Simulation summary

ordered K2SiAs0.5P1.5 in No. 8 by DFT-r2SCAN -> mean interatomic distance between phosphorus and its 2 nearest neighbouring atoms 2.268 Å, mean interatomic distance between arsenic and its 2 nearest neighbouring atoms 2.383 Å
RbNaCuP in No. 11 by DFT-PBEsol -> mean interatomic distance between phosphorus and its 2 nearest neighbouring atoms 2.223 Å
TiSb3P in No. 6 by DFT-PBEsol -> mean interatomic distance between phosphorus and its 2 nearest neighbouring atoms 2.424 Å, mean interatomic distance between antimony and its 2 nearest neighbouring atoms 2.845 Å